DFT results

| crystal | symmetry | method | result |
|---|---|---|---|
| Pr$_2$Fe$_{15}$Ga$_2$C$_3$ | No. 166 | PBE | lattice parameter a 8.798 Å; lattice parameter c 12.59 Å |
| Na2TaNbO6 | R3 | PBE | electron effective mass m* 0.63 m₀ |